Calculated properties

| formula | space group | case | functional | remark | result |
|---|---|---|---|---|---|
| TaNiSi2 | Pmn21 | - | DFT-r2SCAN | - | energy of formation -0.31 eV per atom |
| Ta2NbN3 | P-3m1 | - | DFT-PBEsol | - | energy of formation -1.16 eV per atom |
| Sr$_{6}$N$_{2}$BiP | Fm$\bar{3}$m | - | PET-OMAD-S (machine-learned potential) | - | volume 26.3 Å³ per atom |
| Hg$_{4}$Te$_{3}$Se | P$\bar{4}$3m | - | Stillinger-Weber (force field) | - | lowest optical phonon at the zone centre (negative if imaginary) 53.43 cm⁻¹ |
| PbSi2Ge3 | C222 | - | DFT-PBE | - | lattice constant a 5.838 Å; lattice constant b 17.53 Å; lattice constant c 5.890 Å; density 5.303 g/cm³; mean distance to the nearest neighbour 2.495 Å; shortest distance from Pb to its first shell of neighbours 2.693 Å |
| Hf$_{2}$ZrTiO$_{8}$ (hafnium zirconium titanium oxide) | P2 | (001) plane strained biaxially by +2%, remaining dimensions unchanged | PET-MAD-S 1.6 (machine-learned potential) | - | energy relative to the unstrained cell 14.36 meV/atom; mean in-plane stress, positive in tension 8.225 GPa |
| GaMn intermetallic | Pm$\bar{3}$m | - | RPBE | not the ground state | net moment 0.00 μB per atom |
| Cs2TiCl3Br3 | R3m | at 4.5 GPa | DFT-PBEsol | - | change in volume -18.15 % |